First-principles data

compound; symmetry; system; functional; result
Hf-Ta-Mo compound HfTaMo2; Fm-3m, #225; -; DFT-PBEsol; "density of states within about 0.2 eV of the Fermi level 1.145 states/eV per atom; mean Fermi velocity 5.431 10⁵ m/s; shear modulus (Hill average) 56.35 GPa; Young's modulus (Hill average) 155.0 GPa; elastic constant C11 306.0 GPa; elastic constant C12 158.1 GPa"
CaF2-type FeSi2; -; biaxially strained by -0.5% in the (111) plane; DFT-PBEsol; "density of states within about 0.2 eV of the Fermi level 0.868 states/eV per atom; mean Fermi velocity 4.088 10⁵ m/s; energy relative to the unstrained cell 0.359 meV/atom; mean in-plane stress, positive in tension -0.879 GPa"